DFT results

At the RPBE ΔSCF on r²SCAN+rVV10 geometries level, a surface Ru atom (bonded to O and 9 Ru, and to Cl of the adsorbate; 1.1 Å below the adsorbate-free surface's top heavy atom; one of 2 alike) beside reacted SOCl2 (split into OS (on Ru) and 2 × Cl (on Ru)) on Ru(0001) slab with an ordered (2×2) overlayer of O adatoms in threefold hcp positions (¼ monolayer) (coverage 0.99 per nm²) (remark: other products may be lower) shows a Ru 3d5/2 BE (vs. E_F, one-point calibration to experiment) of 280.11 eV and an E_B(Ru 3d5/2) − E_B(substrate Ru 3d5/2) of 0.12 eV.
At the r²SCAN ΔSCF on r²SCAN+rVV10 geometries level, a Ru atom (bonded to 6 C, and to Al of the surface) of intact adsorbed (benzene)(1,3-cyclohexadiene)ruthenium on bare RuAl (110) substrate (coverage 1.00 per nm²) (remark: its lab check passed, but had no case like this; partly dissociated, with a bond stretched by over 18%; its calibration, in a metal, may not carry over; at best metastable, as a reacted form is lower; less sure for a transition metal in a compound) shows a Ru 3d5/2 BE (vs. E_F, one-point calibration to experiment) of 280.10 eV.